Within DD-RSH-CAM, Si incorporated on the N sublattice in ordered Sc0.125Al0.875N (space group #8) (ordered compound, not a random alloy, Wyckoff site 2a, 4 × Al at d_avg = 1.94 Å) (remark: this method missed its lab check) is found to have a transition level above valence band (+5/+1) of 2.34 eV, a transition level below conduction band (+5/+1) of 3.68 eV, a transition level above valence band (+1/0) of 2.66 eV, a transition level below conduction band (+1/0) of 3.36 eV, a transition level above valence band (0/-1) of 3.27 eV and a transition level below conduction band (0/-1) of 2.75 eV.
Within rev-vdW-DF2//r2SCAN+rVV10, the reaction HBr(g) → Br(surface) + 1/2 H2(g) on initially clean TiN(100) after adsorption of 11.2 Br atoms per nm² (0.71 nm² supercell) (remark: not checked against measurements; a rebuilt layer, which a real surface needn't reach) is found to have a mean reaction energy (from zero up to this coverage) of -0.92 eV.